Computed values

We ran PET-MAD-S 1.6 (machine-learned potential) on Ba2Cd3AuGe4 (space group C222) and found that its shear modulus (VRH average) is 27.95 GPa, its E$_{VRH}$ is 71.73 GPa, its Voigt-Reuss-Hill Poisson ratio ν$_{VRH}$ is 0.283, its aggregate compressional wave velocity V$_{P}$ is 3.501 km s⁻¹, its polycrystalline transverse sound velocity is 1.926 km s⁻¹ and its elastic Debye temperature θ$_{D}$ is 220.9 K.

We ran PBEsol on Cl$_{6}$CsInNa$_{2}$ (space group R3) and found that its shear modulus (VRH average) is 6.14 GPa, its E$_{VRH}$ is 16.26 GPa, its single-crystal elastic constant C11 is 24.19 GPa, its single-crystal elastic constant C12 is 12.00 GPa and its single-crystal elastic constant C13 is 9.95 GPa.

We ran EAM (force field) on Co$_{5}$Ti (space group P$\bar{6}$2m) and found that its shear modulus (VRH average) is 55.06 GPa, its E$_{VRH}$ is 148.8 GPa, its single-crystal elastic constant C11 is 232.8 GPa, its single-crystal elastic constant C12 is 145.6 GPa, its single-crystal elastic constant C13 is 113.6 GPa and its single-crystal elastic constant C33 is 294.8 GPa.

We ran r2SCAN on BiPtSc (space group F$\bar{4}$3m) and found that its shear modulus (VRH average) is 47.51 GPa, its E$_{VRH}$ is 124.5 GPa, its single-crystal elastic constant C11 is 165.2 GPa, its single-crystal elastic constant C12 is 81.41 GPa, its single-crystal elastic constant C44 is 51.67 GPa and its maximum zone-centre phonon frequency ω$_{max}$ of the modelled cell is 227.8 1/cm.

When BiGaMg (space group F$\bar{4}$3m) is calculated with PBEsol, the shear modulus (VRH average) is 8.38 GPa, the E$_{VRH}$ is 23.54 GPa, the single-crystal elastic constant C11 is 72.90 GPa, the single-crystal elastic constant C12 is 25.52 GPa and the single-crystal elastic constant C44 is 3.43 GPa.

We ran PET-OMAD-S (machine-learned potential) on CsBaAs (space group P4/nmm) and found that its shear modulus (VRH average) is 3.73 GPa, its E$_{VRH}$ is 10.28 GPa, its single-crystal elastic constant C11 is 25.97 GPa, its single-crystal elastic constant C12 is 2.45 GPa, its single-crystal elastic constant C13 is 11.60 GPa and its single-crystal elastic constant C33 is 24.41 GPa.

When Sc$_{3}$Zr (space group P4/mmm) is calculated with PET-OMat-S (machine-learned potential), the shear modulus (VRH average) is 22.55 GPa, the E$_{VRH}$ is 59.75 GPa, the single-crystal elastic constant C11 is 96.16 GPa, the single-crystal elastic constant C12 is 27.79 GPa, the single-crystal elastic constant C13 is 47.54 GPa and the single-crystal elastic constant C33 is 74.06 GPa.

We ran GFN1-xTB (tight binding) on Al$_{4}$As$_{3}$P (space group Pm) and found that its shear modulus (VRH average) is 30.48 GPa, its E$_{VRH}$ is 79.56 GPa, its Voigt-Reuss-Hill Poisson ratio ν$_{VRH}$ is 0.305, its empirically estimated Vickers hardness is 4.602 GPa, its aggregate compressional wave velocity V$_{P}$ is 5.567 km s⁻¹ and its polycrystalline transverse sound velocity is 2.948 km s⁻¹.

We ran PET-MAD-S 1.6 (machine-learned potential) on AsRhTe (space group Pca2$_{1}$) and found that its shear modulus (VRH average) is 74.74 GPa, its E$_{VRH}$ is 186.1 GPa, its Voigt-Reuss-Hill Poisson ratio ν$_{VRH}$ is 0.245, its aggregate compressional wave velocity V$_{P}$ is 5.106 km s⁻¹, its polycrystalline transverse sound velocity is 2.969 km s⁻¹ and its elastic Debye temperature θ$_{D}$ is 361.6 K.

We ran PET-OMat-S (machine-learned potential) on CaPSY (space group R3m) and found that its shear modulus (VRH average) is 44.61 GPa, its E$_{VRH}$ is 109.1 GPa, its single-crystal elastic constant C11 is 125.4 GPa, its single-crystal elastic constant C12 is 35.92 GPa, its single-crystal elastic constant C13 is 38.66 GPa and its single-crystal elastic constant C33 is 114.6 GPa.

We ran PET-OMat-S (machine-learned potential) on AgNiTe (space group F$\bar{4}$3m) and found that its shear modulus (VRH average) is 18.64 GPa, its E$_{VRH}$ is 52.20 GPa, its single-crystal elastic constant C11 is 114.0 GPa, its single-crystal elastic constant C12 is 74.11 GPa, its single-crystal elastic constant C44 is 17.82 GPa and its Voigt-Reuss-Hill Poisson ratio ν$_{VRH}$ is 0.401.

When Ag$_{2}$I$_{6}$Pd (space group P$\bar{3}$1m) is calculated with WC, the shear modulus (VRH average) is 6.81 GPa, the E$_{VRH}$ is 19.48 GPa, the single-crystal elastic constant C11 is 55.00 GPa, the single-crystal elastic constant C12 is 37.42 GPa, the single-crystal elastic constant C13 is 43.83 GPa and the single-crystal elastic constant C33 is 56.59 GPa.

When Cs$_{2}$Se$_{4}$TlV (space group I$\bar{4}$2m) is calculated with PBEsol, the shear modulus (VRH average) is 4.38 GPa, the E$_{VRH}$ is 12.14 GPa and the Voigt-Reuss-Hill Poisson ratio ν$_{VRH}$ is 0.385.

When CdZn4S2Te3 (space group Cm) is calculated with PET-OMAD-S+D3(BJ) (machine-learned potential), the shear modulus (VRH average) is 23.18 GPa, the E$_{VRH}$ is 61.61 GPa, the Voigt-Reuss-Hill Poisson ratio ν$_{VRH}$ is 0.329, the aggregate compressional wave velocity V$_{P}$ is 4.032 km s⁻¹, the polycrystalline transverse sound velocity is 2.036 km s⁻¹ and the elastic Debye temperature θ$_{D}$ is 234.4 K.

We ran SevenNet-l3i5 (machine-learned potential) on CdMg2Zn2Se5 (space group R3m) and found that its shear modulus (VRH average) is 17.12 GPa, its E$_{VRH}$ is 45.83 GPa, its single-crystal elastic constant C11 is 74.58 GPa, its single-crystal elastic constant C12 is 35.35 GPa, its single-crystal elastic constant C13 is 31.06 GPa and its single-crystal elastic constant C33 is 82.36 GPa.

We ran r2SCAN on BTaO4 (space group I41/amd) and found that its shear modulus (VRH average) is 171.2 GPa, its E$_{VRH}$ is 431.3 GPa, its single-crystal elastic constant C11 is 602.1 GPa, its single-crystal elastic constant C12 is 43.48 GPa and its single-crystal elastic constant C13 is 193.6 GPa.

When AsGa$_{5}$P$_{2}$Sb$_{2}$ (space group I$\bar{4}$m2) is calculated with GAM, the shear modulus (VRH average) is 38.43 GPa, the E$_{VRH}$ is 93.01 GPa, the single-crystal elastic constant C11 is 111.7 GPa, the single-crystal elastic constant C12 is 14.44 GPa, the single-crystal elastic constant C13 is 34.31 GPa and the single-crystal elastic constant C33 is 91.65 GPa.

When InIrMgZr (space group F$\bar{4}$3m) is calculated with PET-MAD-S 1.6 (machine-learned potential), the shear modulus (VRH average) is 50.24 GPa, the E$_{VRH}$ is 133.3 GPa, the single-crystal elastic constant C11 is 163.3 GPa, the single-crystal elastic constant C12 is 110.0 GPa, the single-crystal elastic constant C44 is 76.75 GPa and the Voigt-Reuss-Hill Poisson ratio ν$_{VRH}$ is 0.326.

When As$_{2}$BaCa$_{2}$ (space group P$\bar{3}$m1) is calculated with PET-OMAD-S (machine-learned potential), the shear modulus (VRH average) is 20.13 GPa, the E$_{VRH}$ is 50.94 GPa, the single-crystal elastic constant C11 is 64.55 GPa, the single-crystal elastic constant C12 is 28.40 GPa, the single-crystal elastic constant C13 is 25.46 GPa and the single-crystal elastic constant C33 is 44.35 GPa.

When CaH$_{6}$IrRb (space group F$\bar{4}$3m) is calculated with MACE-MPA-0 (machine-learned potential), the shear modulus (VRH average) is 16.12 GPa, the E$_{VRH}$ is 42.74 GPa, the single-crystal elastic constant C11 is 72.15 GPa, the single-crystal elastic constant C12 is 25.35 GPa, the single-crystal elastic constant C44 is 12.51 GPa and the Voigt-Reuss-Hill Poisson ratio ν$_{VRH}$ is 0.326.

We ran PBEsol on Cl$_{3}$I$_{3}$In$_{2}$KY (space group P1) and found that its shear modulus (VRH average) is 4.08 GPa, its E$_{VRH}$ is 11.10 GPa, its maximum zone-centre phonon frequency ω$_{max}$ of the modelled cell is 253.9 1/cm, its Voigt-Reuss-Hill Poisson ratio ν$_{VRH}$ is 0.358, its aggregate compressional wave velocity V$_{P}$ is 2.193 km s⁻¹ and its polycrystalline transverse sound velocity is 1.031 km s⁻¹.

When AuNi$_{5}$Sn$_{2}$ (space group I4/mmm) is calculated with SevenNet-l3i5 (machine-learned potential), the shear modulus (VRH average) is 41.68 GPa, the E$_{VRH}$ is 113.8 GPa, the single-crystal elastic constant C11 is 205.2 GPa, the single-crystal elastic constant C12 is 107.5 GPa, the single-crystal elastic constant C13 is 118.5 GPa and the single-crystal elastic constant C33 is 170.9 GPa.

When Fe$_{8}$In (space group I4/mmm) is calculated with PET-OMat-S (machine-learned potential), the shear modulus (VRH average) is 65.53 GPa, the E$_{VRH}$ is 167.3 GPa, the single-crystal elastic constant C11 is 175.4 GPa, the single-crystal elastic constant C12 is 103.0 GPa, the single-crystal elastic constant C13 is 96.48 GPa and the single-crystal elastic constant C33 is 182.4 GPa.

When BaCa$_{2}$N$_{8}$Sr (space group P2) is calculated with SevenNet-l3i5 (machine-learned potential), the shear modulus (VRH average) is 20.64 GPa, the E$_{VRH}$ is 53.20 GPa, the maximum zone-centre phonon frequency ω$_{max}$ of the modelled cell is 1661 1/cm, the enthalpy of mixing ΔH$_{mix}$ from the C2 end members SrCaN$_{4}$ and BaCaN$_{4}$ is 6.685 meV/atom, the Voigt-Reuss-Hill Poisson ratio ν$_{VRH}$ is 0.289 and the aggregate compressional wave velocity V$_{P}$ is 4.313 km s⁻¹.